{"compound": "hexagonal RbTaTe₃", "space_group": "P6₃/mmc", "method": "r2SCAN+rVV10", "absorptive part of the interband relative permittivity at 3 eV": 4.9, "absorptive part of the interband relative permittivity at 5 eV": 4.4}